dried amorphous SiO₂ with 1.4 × 10¹⁴ free OH/cm² and strained, exposed surface Si, reaction [C4H9S]* + HfCl4 → Cl* + [C4H9S]HfCl3 at a full inhibitor layer of butanethiol (bound by BuSH → C4H9S* + H*; 0.7 per nm²), 1.45 nm² periodic slab, gas held at 10 Pa by transition-state theory on optB88-vdW//r²SCAN+rVV10 (remark: not checked against measurements; one patch of a glass that a learned potential made; the slab has a lower form; with estimated vibrations) → log10 of the site-normalised net rate (s⁻¹) at 150 °C, parallel reactions not considered -6.7, log10 of the site-normalised net rate (s⁻¹) at 250 °C, parallel reactions not considered -5.5, log10 of the site-normalised net rate (s⁻¹) at 350 °C, parallel reactions not considered -4.7